1. (2×2) reconstruction of clean GaAs(111)B, reaction Ga(CH3)3(g) → Ga(CH3)2* + CH3* (dissociative adsorption) at two atoms of one trimer (bare As and bare As), surface supercell of 1.66 nm²: RPBE//r2SCAN+rVV10 (remark: not checked against measurements) adsorption energy prior to reaction, negative for binding 0.27 eV, reaction energy ΔE, separated reactants → product, at the most favorable site found 0.22 eV
2. hydroxylated β-Ga2O3(010), with 5.8 terminal OH and 5.8 bridging OH per nm², etch step HCl(g) → Cl (on 1 Ga) + H (on 1 OH) (HCl splitting its H-Cl bond, starting over Ga and O), in-plane cell area of 1.37 nm²: rev-vdW-DF2//r2SCAN+rVV10 (remark: not checked against measurements) pre-reaction adsorption energy (negative = favorable) -0.28 eV, ΔE (separated reactants → product) -1.01 eV, energy of the same dissociation (from the separated reactants to its lowest product found, which may be bonded otherwise than in the equation) -1.17 eV
3. α-AlF3(01-12) with one added AlF3 unit, ligand transfer F* + Si(CH3)4 → CH3* + SiF(CH3)3, which hands CH3 to the added Al atom (originally bonded to 5 F), 1.92 nm² cell: RPBE//r2SCAN+rVV10 (remark: not checked against measurements) pre-reaction adsorption energy, negative for a bound state 0.17 eV, energy of the adsorbed product state with respect to the separated reactants -0.19 eV, ΔE_rxn (separated reactants → separated products, lowest-energy surface configuration found) 0.13 eV
4. adatom-reconstructed clean Ge(111)-2×2, reaction GeH4(g) → GeH3* + H* (dissociative adsorption; GeH3 goes to the Ge rest atom and H to the Ge adatom) at an adatom and the nearest rest atom (bare Ge and bare Ge), surface supercell of 1.66 nm²: HSE06-D3(BJ)//r2SCAN+rVV10 (remark: not checked against measurements) adsorption energy prior to reaction, negative for binding -0.39 eV, reaction energy ΔE, separated reactants → product -1.24 eV
5. bare AlN(10-10) surface, etch step *AlCl2 + Cl2(g) → *AlCl2-Cl + Cl (on 1 Al and 1 N) (Cl2 splitting its Cl-Cl bond; once the site has reacted with 2 Cl2), cell area 0.93 nm²: RPBE//r2SCAN+rVV10 (remark: not checked against measurements) pre-reaction adsorption energy, negative for a bound state -0.61 eV
6. 2×1-reconstructed Si(001), otherwise H-terminated, reaction Si2H6(g) → SiH3* + SiH3* (dissociative adsorption) at the two atoms of one dimer (bare Si and bare Si), surface supercell of 2.36 nm²: rev-vdW-DF2//r2SCAN+rVV10 (remark: not checked against measurements) adsorption energy prior to reaction, negative for binding -0.43 eV, reaction energy ΔE, separated reactants → product -2.51 eV
7. amorphous SiO2 with 4.1 OH per nm², etch step (*O)2SiF2 + NH3(g) → (*O)SiF2(NH2) + *OH (NH3 breaking the Si-O back bond; once the site has reacted with 1 HF), at the Si that starts bonded to F at 1.57, F at 1.58, O at 1.59 and O at 1.61 Å, whose 1.59 Å bond breaks, 1.45 nm² cell: r2SCAN+rVV10 (remark: not checked against measurements; one patch of a glass that a learned potential made; one site of one small amorphous model; the surface is metastable, as it has a lower form) pre-reaction adsorption energy (negative = favorable) -0.82 eV
8. β-Si3N4(0001) bearing 6.0 NH2 groups and 6.0 NH groups per nm², reaction N-H* + ZrCl4 → N-ZrCl3* + HCl (first ligand exchange), surface supercell of 1.50 nm²: r2SCAN+rVV10 (remark: not checked against measurements; other bonds change too) adsorption energy prior to reaction, negative for binding -1.54 eV
9. H-covered In0.5Ga0.5P(001)-2×2, reaction SiH4(g) + H* → SiH3* + H2(g) (exchange with a surface group; the molecule's H atom bonds to the surface group's H atom, and the rest of the molecule stays on the surface) at a surface P atom, one H on each dimer, 1.28 nm² cell: rev-vdW-DF2//r2SCAN+rVV10 (remark: not checked against measurements; one random arrangement of the alloy) adsorption energy prior to reaction, negative for binding -0.26 eV, reaction energy after desorption of the gaseous product, relative to the separated reactants 0.09 eV, pre-desorption reaction energy, from separated reactants to adsorbed products 0.02 eV, desorption energy E_des (gaseous product) 0.07 eV
10. clean (001)-oriented Si0.25Ge0.75 surface with a 2×1 surface unit cell, reaction SiH3CH3(g) → SiH2CH3* + H* (dissociative adsorption) at the two atoms of one dimer (bare Si and bare Si), surface supercell of 2.51 nm²: rev-vdW-DF2//r2SCAN+rVV10 (remark: not checked against measurements; one random arrangement of the alloy) adsorption energy prior to reaction, negative for binding -0.45 eV, reaction energy ΔE, separated reactants → product -1.98 eV
11. clean m-ZrO2 (-111) surface, etch step CF3I(g) → CF3 (on 1 O and 1 Zr) + I (on 2 Zr) (CF3I breaking its C-I bond), in-plane cell area of 1.33 nm²: r2SCAN+rVV10 (remark: not checked against measurements) pre-reaction adsorption energy (negative = favorable) -0.71 eV, ΔE (separated reactants → product) -2.97 eV
12. HfOF2 in the amorphous phase, ligand transfer F* + AlCl(CH3)2 → CH3* + AlFCl(CH3), which hands CH3 to a top Hf atom (originally bonded to 6 F), cell area 1.39 nm²: ωB97M-V//r2SCAN+rVV10 (remark: not checked against measurements; one site of one small amorphous model) pre-reaction adsorption energy, negative for a bound state -2.02 eV, ΔE_r from isolated reactants to desorbed products 0.37 eV, energy of the adsorbed product state with respect to the separated reactants -2.18 eV, desorption energy of the product molecule 2.55 eV
13. otherwise H-passivated 4H-SiC(000-1) surface with bilayer-high steps, reaction SiH3CH3(g) → SiH2CH3* + H* (dissociative adsorption) at two neighbouring atoms of a step's edge (bare Si and bare Si), surface supercell of 2.62 nm²: HSE06-D3(BJ)//r2SCAN+rVV10 (remark: not checked against measurements; a structure isn't fully relaxed; its electronic state is in doubt) adsorption energy prior to reaction, negative for binding -0.39 eV, reaction energy ΔE, separated reactants → product -3.28 eV
14. bare Co(0001) surface, reaction MoO2Cl2 → MoO2Cl* + Cl* (dissociative adsorption), surface supercell of 0.84 nm²: RPBE//r2SCAN+rVV10 (remark: not checked against measurements) adsorption energy prior to reaction, negative for binding -0.29 eV, reaction energy ΔE, separated reactants → product -0.47 eV, reaction energy ΔE, separated reactants → product, at the most favorable site found -1.00 eV
15. dimer-reconstructed (100) face of Si0.5Ge0.5 with OH bound to each dimer's silicon atom and H to its germanium partner, alternating sides along the row, etch step (*Ge)2(*GeH)Si(OH) + HBr(g) → (*Ge)2(*GeH)SiBr + H2O(g) (HBr replacing OH), at the silicon atom that originally has one 1.66 Å Si-O bond and 2.39, 2.39 and 2.46 Å Si-Ge bonds, losing the 1.66 Å bond, 1.22 nm² per cell: r2SCAN+rVV10 (remark: not checked against measurements; one random arrangement of the alloy) pre-reaction adsorption energy (negative = favorable) -0.45 eV, relative energy of the separated products (separated reactants = 0) -0.28 eV, energy change on forming the adsorbed products from the separated reactants -0.72 eV, desorption energy E_des of the volatile product 0.44 eV
16. non-crystalline HfO2 with 6.7 surface OH per nm², reaction O-H* + SiMe3(NMe2) → O-SiMe3* + HNMe2 (first ligand exchange), surface supercell of 1.19 nm²: HSE06-D3(BJ)//r2SCAN+rVV10 (remark: not checked against measurements; one patch of a glass that a learned potential made) adsorption energy prior to reaction, negative for binding -1.25 eV, reaction energy after desorption of the gaseous product, relative to the separated reactants -0.88 eV, E(separated products, best site found) − E(separated reactants) -1.08 eV, pre-desorption reaction energy, from separated reactants to adsorbed products -1.58 eV, desorption energy E_des (gaseous product) 0.70 eV